Simulation summary

compound, system, method, remark, result
bare TiN(100), "reaction Ru(EtCp)(NC4H4) → C11H12NRu* + H* (by C-H scission, on the surface's metal atoms; Ru(EtCp)(NC4H4) = (ethylcyclopentadienyl)(pyrrolyl)ruthenium) at a full inhibitor layer of aniline (bound by aniline → C6H6N* + ½ H2; 4.5 per nm²), less one molecule per cell,, 1.78 nm² cell, gas at 10 Pa", transition-state theory on r2SCAN+rVV10, not checked against measurements; assumes that the H is carried off; other bonds change too; with estimated vibrations, "log10 of the site-normalized net reaction rate in s⁻¹ at 150 °C, with competing channels neglected -5.7; log10 of the site-normalized net reaction rate in s⁻¹ at 250 °C, with competing channels neglected -4.8; log10 of the site-normalized net reaction rate in s⁻¹ at 350 °C, with competing channels neglected -4.2"
bare W(110), "reaction MoCl5 → MoCl4* + Cl* at a full inhibitor layer of butylsilane (bound by SiH3(nBu) → SiC4H11* + ½ H2; 4.7 per nm²), 1.48 nm² cell, gas at 10 Pa", transition-state theory on r2SCAN+rVV10, "not checked against measurements; from a constrained structure, not a true saddle; other bonds change too; the adsorbed precursor is ionized, so this holds only at about one per cell; the inhibitors move aside, over an unknown barrier; the top is only an upper limit; the top may be a constrained point on the way into the layer; with estimated vibrations", "log10 of the site-normalized net reaction rate in s⁻¹ at 250 °C, with competing channels neglected 0.5; log10 of the site-normalized net reaction rate in s⁻¹ at 400 °C, with competing channels neglected 0.2; log10 of the site-normalized net reaction rate in s⁻¹ at 550 °C, with competing channels neglected 0.0"